r2SCAN+rVV10//rev-vdW-DF2 gives the reaction cyclo[C(CHCH3)CHCHCHCHCH]* → cyclo[C(CHCH2)CHCHCHCHCH]* + H* on Ru(0001) (remark: the same calculation in rev-vdW-DF2 missed its lab check) a transition-state energy relative to the adsorbed reactant of 0.64 eV.

r2SCAN+rVV10//rev-vdW-DF2 gives MoO(acac)(ad) → Mo(acac)(ad) + O(ad) on molybdenum (321) (acac: acetylacetonate) (remark: the same calculation in rev-vdW-DF2 missed its lab check; the barrier may be far too high, as the path may not begin at the reactant's lowest pose) a transition-state energy relative to the adsorbed reactant of 1.24 eV.